Computed values

| Crystal | System | Method | Remark | Result |
|---|---|---|---|---|
| surface-hydroxylated (-111)-oriented monoclinic HfO2 carrying 2.3 terminally bound and 2.3 bridged OH per nm² | reaction O-H* + HfCl4 → O-HfCl3* + HCl at a full inhibitor layer of butanethiol (bound by BuSH + OH* → C4H9S* + H2O; 3.8 per nm²), slab cell with a surface area of 1.31 nm² | optB88-vdW//r²SCAN+rVV10 | not checked against measurements; other bonds change too | ΔEr for non-interacting reactants going to non-interacting products -0.18 eV |
| clean distorted cubic-phase TaN(100) | reaction RuCpEt(CO)2 → Ru(C5H5)(CO)2* + Et* (RuCpEt(CO)2 = dicarbonyl(cyclopentadienyl)(ethyl)ruthenium), slab cell with a surface area of 1.54 nm² | r²SCAN+rVV10 | not checked against measurements; a structure isn't fully relaxed; the ideal slab's distortion is peculiar to this cell | ΔE, separated reactants → adsorbed products, annealed surface -4.21 eV |